{"compound": "CSi", "space_group": "F-43m", "system": "C_i at the 90° Si-core Shockley partial, Burgers vector 1/6⟨112⟩, line along ⟨110⟩, glide plane (111), core structure: glide set, with the double-period reconstruction, one defect per 12.3 Å of line", "method": "r2SCAN meta-GGA", "distance of the lowest-energy site from the dislocation core centre, charge state +1 [Å]": 0.3, "excess Voronoi volume of its most stable site in the clean dislocation core, for charge state +1 [%]": 5.4}
{"compound": "OZn", "space_group": "P63mc", "system": "V_Zn at the perfect basal screw dislocation, Burgers vector 1/3⟨11-20⟩, line along ⟨11-20⟩, core structure: shuffle set, in the middle of a six-membered ring, one defect per 12.9 Å of line", "method": "r2SCAN meta-GGA", "distance of the lowest-energy site from the dislocation core centre, charge state -2 [Å]": 2.1, "excess Voronoi volume of its most stable site in the clean dislocation core, for charge state -2 [%]": -2.4}
{"compound": "AsGa", "space_group": "F-43m", "system": "Ga vacancy at the As-type core of a perfect 60-degree dislocation, Burgers vector 1/2⟨110⟩, line along ⟨110⟩, glide plane (111), core structure: glide set, with a 5/7 ring and a single period, one defect per 16.0 Å of line", "method": "r2SCAN meta-GGA", "distance of the lowest-energy site from the dislocation core centre, charge state +1 [Å]": 0.6}